Computed values

When barium zirconate (BaZrO3) (space group R-3c) is calculated with PBEsol, the density is 6.294 g/cm³, the mean distance to the nearest neighbour is 2.236 Å, the lattice constant a is 5.914 Å, the lattice constant c is 14.45 Å and the mean distance from the Ba site to its 6 nearest neighbours is 2.877 Å. When BaZrO3 (Pm-3m) is measured, the density is 6.26 g/cm³ (pycnometry).
When Li3ScPd4 (space group Im-3m) is calculated with PBEsol, the density is 7.277 g/cm³, the mean distance to the nearest neighbour is 2.631 Å, the lattice constant a is 6.076 Å, the mean distance from Sc to its 8 nearest neighbours is 2.631 Å and the mean distance from Li to its 8 nearest neighbours is 2.631 Å.
When ordered AlP0.25As0.25Sb0.5 (space group I-4) is calculated with r2SCAN, the density is 3.758 g/cm³, the mean distance to the nearest neighbour is 2.473 Å, the lattice constant a is 5.879 Å, the lattice constant c is 11.69 Å and the mean distance from the Al site to its 4 nearest neighbours is 2.546 Å.
We ran r2SCAN+D3(BJ) on ordered AuGaSe1.5Te0.5 (space group R3m) and found that its density is 6.989 g/cm³, its mean distance to the nearest neighbour is 2.481 Å, its lattice constant a is 4.037 Å, its lattice constant c is 45.33 Å and its mean distance from the Au site to its 4 nearest neighbours is 2.539 Å.
We ran r2SCAN on MgHg2Zn3Se6 (space group P3m1) and found that its density is 5.944 g/cm³, its mean distance to the nearest neighbour is 2.509 Å, its lattice constant a is 4.145 Å, its lattice constant c is 20.57 Å and its mean distance from the Se site to its 4 nearest neighbours is 2.553 Å.
When ordered NbSi0.25Ge0.75Se (space group I-42m) is calculated with r2SCAN+D3(BJ), the density is 6.882 g/cm³, the mean distance to the nearest neighbour is 2.607 Å, the lattice constant a is 4.928 Å, the lattice constant c is 18.55 Å, the mean distance from Si to its 8 nearest neighbours is 2.554 Å and the mean distance from Ge to its 8 nearest neighbours is 2.572 Å.
We ran r2SCAN on In4N3P (space group I-42m) and found that its density is 6.213 g/cm³, its mean distance to the nearest neighbour is 2.221 Å, its lattice constant a is 5.253 Å, its lattice constant c is 10.31 Å and its mean distance from the In site to its 4 nearest neighbours is 2.268 Å.
When Sc2InYN4 (space group P2/m) is calculated with r2SCAN, the density is 5.799 g/cm³, the mean distance to the nearest neighbour is 2.288 Å, the lattice constant a is 5.656 Å, the lattice constant b is 3.291 Å, the lattice constant c is 5.716 Å and the β of the conventional cell is 109.8 °.
When CaHg2 (space group Imma) is calculated with PBEsol, the density is 10.03 g/cm³, the mean distance to the nearest neighbour is 2.989 Å, the lattice constant a is 4.900 Å, the lattice constant b is 7.024 Å, the lattice constant c is 8.486 Å and the mean distance from the Hg site to its 10 nearest neighbours is 3.185 Å.
We ran r2SCAN on RbKNaF3 (space group Imm2) and found that its density is 2.999 g/cm³, its mean distance to the nearest neighbour is 2.383 Å, its mean distance from Na to its 5 nearest neighbours is 2.314 Å and its mean distance from K to its 5 nearest neighbours is 2.502 Å.
When A15 Nb3Ge (space group Pm-3n) (+1.5% uniaxial strain along [001]) is calculated with r2SCAN, the density is 8.533 g/cm³, the mean distance to the nearest neighbour is 2.615 Å, the shortest distance from Nb to its first shell of neighbours is 2.487 Å, the longest distance from Nb to its first shell of neighbours is 3.206 Å and the mean transverse strain is -0.609 %. Experimentally, unstrained Nb3Ge (β-W type, Pm-3n) has a density of 8.47 g/cm³ (X-ray density).
When yttrium tantalate (YTaO4) (space group Cmc21) is calculated with r2SCAN, the density is 7.048 g/cm³, the mean distance to the nearest neighbour is 1.996 Å, the lattice constant a is 3.848 Å, the lattice constant b is 15.12 Å, the lattice constant c is 5.410 Å and the mean distance from the Y site to its 9 nearest neighbours is 2.572 Å. Experimentally, YTaO4 (phase not stated) has a density of 7.5 g/cm³ (Nb-activated phosphor).
We ran r2SCAN on TaPtZn2 (space group P4mm) and found that its density is 14.07 g/cm³, its mean distance to the nearest neighbour is 2.683 Å, its lattice constant a is 2.857 Å, its lattice constant c is 7.329 Å and its mean distance from the Pt site to its 12 nearest neighbours is 2.786 Å.
When WTlOI3Br (space group Cm) is calculated with r2SCAN+rVV10, the density is 6.901 g/cm³, the mean distance to the nearest neighbour is 2.544 Å, the lattice constant a is 14.01 Å, the lattice constant b is 3.803 Å, the lattice constant c is 8.221 Å and the β of the conventional cell is 108.1 °.
We ran r2SCAN on TiZr2Pt (space group Ama2) and found that its density is 9.422 g/cm³, its mean distance to the nearest neighbour is 2.703 Å, its lattice constant a is 5.358 Å, its lattice constant b is 7.516 Å, its lattice constant c is 7.447 Å and its mean distance from the Zr site to its 14 nearest neighbours is 3.091 Å.
We ran r2SCAN on ZrTaC (space group R3m) and found that its density is 10.20 g/cm³, its mean distance to the nearest neighbour is 2.213 Å, its lattice constant a is 3.222 Å, its lattice constant c is 15.43 Å and its mean distance from the Zr site to its 3 nearest neighbours is 2.303 Å.